Calculated properties

Task: estimate the r2SCAN+rVV10 result for 1T-VSe2 (P-3m1).
Answer: density of states N(E) averaged over approximately E_F ± 0.2 eV 0.521 states/eV per atom, mean Fermi speed 1.774 10⁵ m/s, spin polarization near the Fermi level 84.19 % and largest local spin magnetic moment μ_spin 1.306 μB

Q: What does PET-MAD-S 1.6 (machine-learned potential) give for KNa2Sb (Fm-3m)?
A: The volume is 28 Å3/atom.

Task: estimate the GGA-PBEsol result for monoclinic InAl3N3As (Pm, No. 6) (at 16 GPa).
Answer: lowest q = 0 optical phonon frequency ν_opt (minus sign if imaginary) 63.02 cm-1

Q: What does HISS give for trigonal ZrNb2Se4Te2 (P3m1, No. 156)?
A: The computed bandgap is 0.0 eV.

Task: estimate the HSE result for tetragonal aluminium monoxycarbide (Al2CO) (P-4m2, No. 115).
Answer: computed bandgap 1.9 eV

Task: estimate the GAM result for Cr3Co4Zn (R-3m).
Answer: density of states N(E) averaged over approximately E_F ± 0.2 eV 1.204 states/eV per atom, spin polarization near the Fermi level 61.17 % and largest local spin magnetic moment μ_spin 1.440 μB

Task: estimate the r²SCAN result for monoclinic V2Fe (C2/c, No. 15) (same cell size and shape as Mn2Fe) (remark: without LO-TO splitting).
Answer: highest phonon wavenumber at q = 0 (without LO–TO splitting) 429 cm-1

Task: estimate the GGA-PBEsol result for MgHfNiZn (F-43m) (on the lattice of MgHfPtZn).
Answer: magnetization M 0.0 Bohr magnetons per atom

Q: What does r²SCAN give for monoclinic CoPt2Ni (P2/m, No. 10) (+2.4% equibiaxial strain in (001), other strain components zero)?
A: The computed bandgap is 0.0 eV.

Q: What does r²SCAN give for AgCuIn2S4 (I-42m)?
A: The m_h* (harmonic average over directions) is 0.228 m₀, the Hill shear modulus is 20.95 GPa, the isotropic Young's modulus in the Voigt–Reuss–Hill (VRH) scheme is 56.95 GPa, the C11 is 85.05 GPa and the C12 is 62.19 GPa.

Q: What does HISS give for tetragonal InGaAlBAs4 (I-4, No. 82)?
A: The volume is 21 Å3/atom.

Q: What does PET-OMat-S+D3(BJ) (machine-learned potential) give for tetragonal In5P2Sb3 (I-4m2, No. 119) (remark: without LO-TO splitting)?
A: The highest phonon wavenumber at q = 0 (without LO–TO splitting) is 285 cm-1.